amorphous InGaO_x (In/Ga = 2/1), In atom (bonded to 6 O; 3.49 Å from the defect) at an O vacancy holding one H (charge -1; as H on metal; the missing O was bonded to 4 In; nearest metals In at 2.1 Å, In at 2.2 Å, In at 2.3 Å, In at 2.4 Å and Ga at 2.7 Å) | LAK on r2SCAN geometries (remark: such values missed their lab check, which had only other elements; a learned potential made the glass; it may ionize in a larger cell; metals trap two of the electrons, and in HSE06 such forms are almost never as stable as charge +1; the sign means little, as η is near 1) | C_Q(¹¹⁵In) -94 MHz